When V-doped 4H-SiC (P6₃mc, 1.56% of Si sites substituted, 7.6×10²⁰ cm⁻³) (neutral dopant in a periodic supercell, quasi-cubic site with 4 C neighbors, undoped r2SCAN lattice parameters, C_s site symmetry, without SOC) is calculated with LAK on r²SCAN geometries (remark: not checked against measurements; another form is close in energy, and other methods may prefer it), the calculated band center of the third-lowest majority-spin impurity band in the gap above the VBM is 2.88 eV, the calculated bottom of the third-lowest majority-spin impurity band in the gap (above the valence band edge) is 2.75 eV, the calculated top of the third-lowest majority-spin impurity band in the gap (above the valence band edge) is 2.97 eV, the f_occ of the third-lowest majority-spin impurity band in the gap is 0.0 %, the share on V of the third-lowest majority-spin impurity band in the gap is 58 % and the share on V's neighbors of the third-lowest majority-spin impurity band in the gap is 10 %. We ran r²SCAN on an O atom (bonded to 2 In and 2 Zn; 3.95 Å from the defect) at an O vacancy holding one H (charge -1; as H on metal; the missing O was bonded to 2 In and 2 Zn; nearest metals Zn at 1.7 Å, Zn at 2.0 Å, In at 2.1 Å, In at 2.1 Å and In at 3.1 Å) in a-In–Ga–Zn–O with cation ratio In:Ga:Zn = 1:1:2 (remark: not checked against measurements; a learned potential made the glass; it may ionize in a larger cell; metals trap two of the electrons, and in HSE06 such forms are almost never as stable as charge +1; without the cell's charged background, about 0.2 eV higher per unit of positive charge; with the core hole its sign may differ) and found that its initial-state ΔBE(O 1s) vs. the O mean in the defect-free film is -0.49 eV and its initial-state chemical shift of the O 1s XPS binding energy from the same atom's defect-free value is -0.08 eV. We ran harmonic transition-state theory on RPBE//rev-vdW-DF2 on the loss of one O atom from adsorbed HCOOH to the Mo(321) surface, leaving CHOH* and O*, at a fluorine precoverage of 10.8 atoms per nm² (periodic surface cell of 1.11 square nanometres) (remark: the reactant is unbound in this method, so this means little) and found that its log10 of the forward rate coefficient in s⁻¹ at 200 °C is 6.3, its log10 of the forward rate coefficient in s⁻¹ at 300 °C is 7.3 and its log10 of the forward rate coefficient in s⁻¹ at 400 °C is 8.0. We ran transition-state theory with Eckart tunneling on ωB97M-V//ωB97X-D3(BJ) on the gas-phase protolysis Hf(N(CH3)2)3Cp + N2H4 → Hf(N(CH3)2)3(NH2NH) + CpH (remark: this method missed its lab check on rates) and found that its log10 rate constant (cm3 molecule-1 s-1, 100 °C, high-P limit) is -26.9, its log10 rate constant (cm3 molecule-1 s-1, 200 °C, high-P limit) is -24.5, its log10 rate constant (cm3 molecule-1 s-1, 300 °C, high-P limit) is -22.8 and its log10 rate constant (cm3 molecule-1 s-1, 400 °C, high-P limit) is -21.6. We ran r²SCAN+rVV10 on the reaction O-H* + O-InMe2* → (O)2InMe* + CH4 (later ligand exchange; following O-H* + InMe3 → O-InMe2* + CH4; the grafted In is bonded to one O and one OH of the surface) on hydroxylated wurtzite ZnO(0001) with 5.6×10¹⁴ cm⁻² bridging OH groups (1.08 nm² simulation cell) (remark: the polar slab has an unscreened field) and found that its ΔZPE of the activation barrier (from an intermediate) is -0.15 eV. When gaseous PtH(CH3)2(cod)(SH) (cod: 1,5-cyclooctadiene) is calculated with ωB97X-D3(BJ), the electric dipole magnitude is 5.21 D. When the antipolar Pbca phase of HfO2 with 6.25% Sn substitution on the cation sublattice (lattice-matched to the polar phase's (001) plane under -2% biaxial strain, own minimum-energy orientation, cation disorder from a single Hf30Sn2O64 SQS) is calculated with LDA (remark: not checked against measurements), the shortest axis of the pseudocubic unit cell is 4.878 Å, the b_pc (a_pc ≤ b_pc ≤ c_pc) is 5.082 Å and the longest edge of the pseudocubic cell is 5.180 Å. We ran rev-vdW-DF2 on Mg in place of one N atom 0.8 Å below the N-terminated ε-TaN(10-11) surface (Mg relaxes off the site) (remark: this method missed its lab check on pure metals; reference state: metastable, as a structure with a displaced host atom lies over 1 eV lower) and found that its energy of segregation from the corresponding site 4.8 Å deep to this site (negative if favorable) is -8.74 eV. We ran rev-vdW-DF2 on SiH4* → SiH3* + H* over Si-terminated CoSi2(111) in the presence of 0.7 iPr-DAD per nm² (1.49 nm² cell, iPr-dad: 1,4-diisopropyl-1,4-diazabutadiene) (remark: DFT didn't follow the whole path) and found that its Si–H distance in the transition state, breaking bond is 1.53 Å, its magnitude of the imaginary vibrational wavenumber at the saddle point, slab kept rigid is 124 1/cm, its net QTAIM charge on the adsorbate in the transition state is -0.01 e and its ZPE correction to E_a,fwd is -0.03 eV. We ran a mean-field microkinetic model on optB88-vdW//rev-vdW-DF2 (worse than guessing on published processes) on thermal ALD of Ni2Al3 on Al-terminated Ni2Al3(10-11) from Ni(dmap)2, then AlCl3, then H2 (doses: 10 Pa for 2 s then 100 Pa for 10 s then 100 Pa for 10 s, with 5 s purges, dmap: 1-dimethylamino-2-propoxide) (remark: this model missed its lab check; growth from the precursor alone may be false; the precursor already loosens a ligand as it lands; the model has no sink for the precursor's carbon, so any that stays limits growth; saturation is unsure, as dense layers rebuild the surface; self-limited growth, off the film's composition; not yet steady) and found that its net growth per cycle (GPC) of Al at 300 °C is 0.00 atoms/nm² and its net growth per cycle (GPC) of Ni at 300 °C is 5.3 atoms/nm². We ran r²SCAN on IrSi [Pnma] (isostructural with MnP, axes chosen so that b < a < c, pulled parallel to [010], only the axial stress nonzero) and found that its transverse strain ε_⊥ orthogonal to [100] and the load under an applied tensile strain of 15% is -6.9 %. We ran rev-vdW-DF2 on r²SCAN+rVV10 geometries on the reaction Te-O + HF → Te-F + H-O of one molecule with one Te-O bond in TeO2 (amorphous) (minimum from a search over such bonds) (remark: the same calculation in r2SCAN+rVV10 missed its lab check on reaction energies; a learned potential made the glass; the attacked bond doesn't fully break) and found that its ΔE_r with respect to the isolated gas molecule and the empty glass host (exothermic if < 0) is -0.95 eV.